r2SCAN+rVV10 predicts that a free-standing (101) film of 8 cation layers cut from polar orthorhombic (Pca21) Hf0.5Zr0.5O2 (polar axis c, Hf and Zr in alternate planes, with 1 NH3 taken up on each face per 37 Å² cell) (remark: not checked against measurements) has a ΔE_bulk of the parent phase relative to the m-phase (P21/c) of 38.7 meV per cation.